Calculated properties

[PBEsol] orthorhombic Nb5CoRu5Pt [Imm2, no. 44] (remark: doubtful: the cell and its end members may not have kept one structure): formation energy referenced to the Immm phases of Nb5Ru6Pt and Nb5Co6Pt = -6.510 meV atom⁻¹
[PBEsol] Nb5Co4Ru2Pt [Imm2] (remark: doubtful: the cell and its end members may not have kept one structure): formation energy referenced to the Immm phases of Nb5Ru6Pt and Nb5Co6Pt = -7.524 meV atom⁻¹